According to r2SCAN+rVV10, MgS2O6F2 (P-3) has an electron density of states mass of 0.60 m_e, an effective density of conduction states at 300 K of 1.2e+19 per cm³, a distance to the next conduction band of 1.61 eV, a hole mass of 14 m_e, a hole density of states mass of 32 m_e and an effective density of valence states at 300 K of 4.5e+21 per cm³. At the DFT (r2SCAN) level, AgPtF5 (C2/c, monoclinic) shows an electron density of states mass of 6.2 m_e, an effective density of conduction states at 300 K of 3.9e+20 per cm³, a distance to the next conduction band of 1.52 eV, a hole mass of 5.3 m_e, a hole density of states mass of 7.6 m_e and an effective density of valence states at 300 K of 5.3e+20 per cm³. At the DFT (r2SCAN) level, Rb3SiH7 (P4/mbm, tetragonal) shows an electron density of states mass of 0.70 m_e, an effective density of conduction states at 300 K of 1.5e+19 per cm³, a distance to the next conduction band of 1.30 eV, a hole mass of 1.2 m_e, a hole density of states mass of 1.2 m_e and an effective density of valence states at 300 K of 3.4e+19 per cm³. At the r2SCAN+rVV10 level, Na3GdI6 (C2, monoclinic) shows an electron density of states mass of 29 m_e, an effective density of conduction states at 300 K of 4e+21 per cm³, a distance to the next conduction band of its spin of 0.03 eV, a distance to the conduction bottom of the other spin of 0.79 eV, a hole mass of 1.6 m_e and a hole density of states mass of 1.5 m_e. According to r2SCAN+rVV10, K4Mg3Cl10 (I4/mmm, tetragonal) has an electron density of states mass of 0.47 m_e, an effective density of conduction states at 300 K of 8e+18 per cm³, a distance to the next conduction band of 0.25 eV, a hole mass of 3.8 m_e, a hole density of states mass of 6.8 m_e and an effective density of valence states at 300 K of 4.5e+20 per cm³. According to DFT (r2SCAN), Rb2AgZnF6 (I4/mmm, tetragonal) has an electron density of states mass of 5.6 m_e, an effective density of conduction states at 300 K of 3.3e+20 per cm³, a distance to the next conduction band of its spin of 4.39 eV, a hole mass of 1.6 m_e, a hole density of states mass of 2.2 m_e and an effective density of valence states at 300 K of 8.1e+19 per cm³. At the DFT (r2SCAN) level, Cs2CaH2F2 (I4/mmm, tetragonal) shows an electron density of states mass of 1.6 m_e, an effective density of conduction states at 300 K of 5.3e+19 per cm³, a distance to the next conduction band of 0.12 eV, a hole mass of 1.6 m_e, a hole density of states mass of 4.5 m_e and an effective density of valence states at 300 K of 2.4e+20 per cm³. According to DFT (r2SCAN), Cs2Mo4O13 (caesium tetramolybdate) (P-1, triclinic) has an electron density of states mass of 12 m_e, an effective density of conduction states at 300 K of 1e+21 per cm³, a distance to the next conduction band of 0.05 eV, a hole mass of 47 m_e, a hole density of states mass of 18 m_e and an effective density of valence states at 300 K of 1.9e+21 per cm³. According to r2SCAN+U+rVV10, NaTlMoCl6 (P-31c) has an electron density of states mass of 4.9 m_e, an effective density of conduction states at 300 K of 2.7e+20 per cm³, a distance to the next conduction band of its spin of 1.18 eV, a hole mass of 1.9 m_e, a hole density of states mass of 2.9 m_e and an effective density of valence states at 300 K of 1.2e+20 per cm³. According to r2SCAN+rVV10, Rb2CaPaTe4 (P2/m, monoclinic) has an electron density of states mass of 12 m_e, an effective density of conduction states at 300 K of 1e+21 per cm³, a distance to the next conduction band of its spin of 0.07 eV, a hole density of states mass of 17 m_e, an effective density of valence states at 300 K of 1.7e+21 per cm³ and a distance to the next valence band of its spin of 0.04 eV. At the r2SCAN+U level, KVO(PO4) (Pna21) shows an electron density of states mass of 3.6 m_e, an effective density of conduction states at 300 K of 1.7e+20 per cm³, a distance to the next conduction band of its spin of 0.00 eV, a distance to the conduction bottom of the other spin of 0.82 eV, a hole mass of 11 m_e and a hole density of states mass of 5.0 m_e. At the r2SCAN+rVV10 level, SrCaMg2Cl8 (P2/m, monoclinic) shows an electron density of states mass of 0.59 m_e, an effective density of conduction states at 300 K of 1.1e+19 per cm³, a distance to the next conduction band of 0.98 eV, a hole mass of 4.2 m_e, a hole density of states mass of 4.6 m_e and an effective density of valence states at 300 K of 2.5e+20 per cm³. At the r2SCAN+rVV10 level, C17H13NO2 (P2_1, monoclinic) shows an electron density of states mass of 2.9 m_e, an effective density of conduction states at 300 K of 1.3e+20 per cm³, a distance to the next conduction band of 0.00 eV, a hole mass of 38 m_e, a hole density of states mass of 18 m_e and an effective density of valence states at 300 K of 1.9e+21 per cm³. At the r2SCAN+rVV10 level, Tl2AgCaBr5 (Cmc2_1, orthorhombic) shows an electron density of states mass of 1.4 m_e, an effective density of conduction states at 300 K of 4.3e+19 per cm³, a distance to the next conduction band of 0.61 eV, a hole mass of 2.6 m_e, a hole density of states mass of 4.1 m_e and an effective density of valence states at 300 K of 2.1e+20 per cm³. At the r2SCAN+U level, triclinic cerium pentaphosphate shows an electron density of states mass of 25 m_e, an effective density of conduction states at 300 K of 3.2e+21 per cm³, a distance to the next conduction band of its spin of 0.00 eV, a distance to the conduction bottom of the other spin of 0.87 eV, a hole density of states mass of 17 m_e and an effective density of valence states at 300 K of 1.8e+21 per cm³. At the r2SCAN+rVV10 level, NpI3Br (Cmcm, orthorhombic) shows an electron density of states mass of 13 m_e, an effective density of conduction states at 300 K of 1.2e+21 per cm³, a distance to the next conduction band of its spin of 0.00 eV, a hole mass of 2.8 m_e, a hole density of states mass of 4.2 m_e and an effective density of valence states at 300 K of 2.2e+20 per cm³. At the r2SCAN+rVV10 level, C8H9BF5NS (P-1, triclinic) shows an electron density of states mass of 1.3 m_e, an effective density of conduction states at 300 K of 3.7e+19 per cm³, a distance to the next conduction band of 0.23 eV, a hole mass of 8.9 m_e, a hole density of states mass of 9.0 m_e and an effective density of valence states at 300 K of 6.8e+20 per cm³. According to r2SCAN+U, CrVO4 (chromium orthovanadate) (P2_1, monoclinic) has an electron density of states mass of 2.9 m_e, an effective density of conduction states at 300 K of 1.2e+20 per cm³, a distance to the next conduction band of its spin of 0.09 eV, a distance to the conduction bottom of the other spin of 0.19 eV, a hole mass of 3.2 m_e and a hole density of states mass of 2.2 m_e. At the r2SCAN+U level, K4MnO4 (P-1) shows an electron density of states mass of 2.5 m_e, an effective density of conduction states at 300 K of 9.8e+19 per cm³, a distance to the next conduction band of its spin of 0.09 eV, a distance to the conduction bottom of the other spin of 0.96 eV, a hole mass of 9.7 m_e and a hole density of states mass of 8.6 m_e. According to r2SCAN+rVV10, KNaMg2Cl6 (C2/c) has an electron density of states mass of 0.45 m_e, an effective density of conduction states at 300 K of 7.6e+18 per cm³, a distance to the next conduction band of 1.55 eV, a hole mass of 3.4 m_e, a hole density of states mass of 7.9 m_e and an effective density of valence states at 300 K of 5.6e+20 per cm³. According to DFT (r2SCAN), fergusonite dysprosium niobate has an electron density of states mass of 3.6 m_e, an effective density of conduction states at 300 K of 1.7e+20 per cm³, a distance to the next conduction band of 0.00 eV, a hole mass of 2.2 m_e, a hole density of states mass of 2.7 m_e and an effective density of valence states at 300 K of 1.1e+20 per cm³. At the r2SCAN+rVV10 level, Tl2TiCl4F2 (C2/m, monoclinic) shows an electron density of states mass of 3.4 m_e, an effective density of conduction states at 300 K of 1.6e+20 per cm³, a distance to the next conduction band of 0.68 eV, a hole mass of 1.5 m_e, a hole density of states mass of 3.9 m_e and an effective density of valence states at 300 K of 1.9e+20 per cm³. According to DFT (r2SCAN), HgGe(PO4)2 (C2/m) has an electron density of states mass of 0.54 m_e, an effective density of conduction states at 300 K of 9.8e+18 per cm³, a distance to the next conduction band of 2.90 eV, a hole mass of 1.6 m_e, a hole density of states mass of 1.9 m_e and an effective density of valence states at 300 K of 6.7e+19 per cm³. At the r2SCAN+U level, LiMn2O2(PO4)2 (P1, triclinic) shows an electron density of states mass of 7.3 m_e, an effective density of conduction states at 300 K of 5e+20 per cm³, a distance to the next conduction band of its spin of 0.73 eV, a distance to the conduction bottom of the other spin of 1.62 eV, a hole mass of 4.4 m_e and a hole density of states mass of 7.0 m_e. At the DFT (r2SCAN) level, Gd2W2O9 (P-1, triclinic) shows an electron density of states mass of 5.3 m_e, an effective density of conduction states at 300 K of 3.1e+20 per cm³, a distance to the next conduction band of its spin of 0.29 eV, a hole mass of 5.6 m_e, a hole density of states mass of 8.0 m_e and an effective density of valence states at 300 K of 5.7e+20 per cm³. According to DFT (r2SCAN), AuHfF6 (I4/mmm) has an electron density of states mass of 1.0 m_e, an effective density of conduction states at 300 K of 2.6e+19 per cm³, a distance to the next conduction band of its spin of 3.40 eV, a distance to the conduction bottom of the other spin of 3.17 eV, a hole mass of 1.4 m_e and a hole density of states mass of 4.3 m_e. At the DFT (r2SCAN) level, Cs2BiWO4(PO4) (Ibca, orthorhombic) shows an electron density of states mass of 2.4 m_e, an effective density of conduction states at 300 K of 9.2e+19 per cm³, a distance to the next conduction band of 0.07 eV, a hole mass of 2.1 m_e, a hole density of states mass of 6.7 m_e and an effective density of valence states at 300 K of 4.4e+20 per cm³. At the DFT (r2SCAN) level, Ca3Ti2O7 (Imm2, orthorhombic) shows an electron density of states mass of 2.3 m_e, an effective density of conduction states at 300 K of 8.5e+19 per cm³, a distance to the next conduction band of 0.03 eV, a hole mass of 1.7 m_e, a hole density of states mass of 2.8 m_e and an effective density of valence states at 300 K of 1.2e+20 per cm³. According to r2SCAN+rVV10, Rb2KTl3Cl6 (C2/m, monoclinic) has an electron density of states mass of 0.50 m_e, an effective density of conduction states at 300 K of 8.8e+18 per cm³, a distance to the next conduction band of 0.47 eV, a hole mass of 6.4 m_e, a hole density of states mass of 12 m_e and an effective density of valence states at 300 K of 9.9e+20 per cm³. At the DFT (r2SCAN) level, rock-salt silver(I) bromide shows an electron density of states mass of 0.22 m_e, an effective density of conduction states at 300 K of 2.6e+18 per cm³, a hole mass of 0.69 m_e, a hole density of states mass of 5.5 m_e, an effective density of valence states at 300 K of 3.2e+20 per cm³ and a distance to the next valence band of 0.00 eV. In the lab, it shows a hole mass of 1.71 m_e (single crystal, polaron mass; one of two values from band anisotropy, cyclotron resonance). At the r2SCAN+rVV10 level, HgInBF4 (C2/m) shows an electron density of states mass of 1.5 m_e, an effective density of conduction states at 300 K of 4.6e+19 per cm³, a distance to the next conduction band of 0.17 eV, a hole mass of 0.37 m_e, a hole density of states mass of 1.2 m_e and an effective density of valence states at 300 K of 3.3e+19 per cm³. At the r2SCAN+rVV10 level, C8H11N3O3S (P-1, triclinic) shows an electron density of states mass of 10 m_e, an effective density of conduction states at 300 K of 8.3e+20 per cm³, a distance to the next conduction band of 0.01 eV, a hole mass of 16 m_e, a hole density of states mass of 9.9 m_e and an effective density of valence states at 300 K of 7.8e+20 per cm³.